DFT results

According to HSE06 hybrid DFT, N substituting for O (site 1 of 4) in SrSnO3 (C2221) (1 in 24) has a computed HOMO-LUMO energy gap ΔE$_{HL}$ of 1.755 eV, a total spin moment per cell of 1 μB and a largest on-site spin moment of 0.711 μB.
According to HSE06+D3(BJ), the neutral oxygen vacancy (site 2 of 3) in trivanadium heptoxide (V$_3$O$_7$) (Pmmn) (40-atom cell) has a computed HOMO-LUMO energy gap ΔE$_{HL}$ of 1.189 eV.
At the vdW-DF3-opt1 level, anti-bixbyite zinc nitride shows a computed HOMO-LUMO energy gap ΔE$_{HL}$ of 0.000 eV.
At the GGA-PBEsol level, the neutral gallium vacancy (site 6 of 6) in AlAs$_6$Ga$_6$Sb (R3m) (42-atom cell) shows a computed HOMO-LUMO energy gap ΔE$_{HL}$ of 0.000 eV.
At the HSE06 hybrid DFT level, Cd$_3$Hg$_3$S$_4$Te$_2$ (P3m1) shows a computed HOMO-LUMO energy gap ΔE$_{HL}$ of 0.024 eV.
At the HSE06 hybrid DFT level, In substituting for Bi (site 2 of 3) in Bi3Te2Se (P-3m1) (1 in 18) shows a computed HOMO-LUMO energy gap ΔE$_{HL}$ of 0.000 eV.
According to r2SCAN meta-GGA, the neutral gallium vacancy (site 1 of 7) in As$_2$Ga$_7$InSb$_6$ (P1) (32-atom cell) has a computed HOMO-LUMO energy gap ΔE$_{HL}$ of 0.000 eV.
According to mBEEF, CdInSbSe (R3m) has a computed HOMO-LUMO energy gap ΔE$_{HL}$ of 0.109 eV.